Simulation summary

amorphous Si3N4 with 4.3×10¹⁴ cm⁻² NH2 and 4.3×10¹⁴ cm⁻² NH, reaction N-H* + MoCl5 → N-MoCl4* + HCl, supercell area of 1.16 nm²
functional: HSE06-D3(BJ)//r²SCAN+rVV10
remark: r2SCAN+rVV10 missed its lab check on barriers; its edge-sharing tetrahedra may be unusually reactive; one patch of a glass that a learned potential made; the slab has a lower form
apparent activation energy relative to the separated reactants: -1.27 eV

amorphous HfO2 with 6.7 OH/nm², reaction [C6H6N]* + HfI4 → I* + [C6H6N]HfI3 at a full inhibitor layer of aniline (bound by aniline + OH* → C6H6N* + H2O; 4.2 per nm²), supercell area of 1.19 nm²
functional: optB88-vdW//r²SCAN+rVV10
remark: not checked against measurements; from a constrained structure, not a true saddle; one patch of a glass that a learned potential made
apparent activation energy relative to the separated reactants: 0.79 eV
barrier height measured from the adsorbed state: 1.52 eV

bare W(110), reaction ZrCp(NMe2)3 → C11H22N3Zr* + H* (by C-H scission; ZrCp(NMe2)3 = (cyclopentadienyl)tris(dimethylamido)zirconium) at a full inhibitor layer of aniline (bound by aniline → C6H6N* + ½ H2; 2.0 per nm²), 1.48 nm² cell
functional: rev-vdW-DF2//r²SCAN+rVV10
remark: not checked against measurements
apparent activation energy relative to the separated reactants: -0.32 eV
ΔETS, inhibited minus uninhibited surface, each at its best site: 2.64 eV
ΔE, separated reactants → adsorbed products: -0.98 eV

amorphous SiO2 with 4.1 OH/nm², reaction O-H* + MoCl5 → O-MoCl4* + HCl at a full inhibitor layer of butanoic acid (bound by nPrCOOH + OH* → C4H7O2* + H2O; 3.4 per nm²), supercell area of 1.45 nm²
functional: r²SCAN+rVV10
remark: not checked against measurements; an unconfirmed saddle; one patch of a glass that a learned potential made; the slab has a lower form
apparent activation energy relative to the separated reactants: 1.55 eV
barrier height measured from the adsorbed state: 2.82 eV
ΔETS, inhibited minus uninhibited surface, each at its best site: 1.97 eV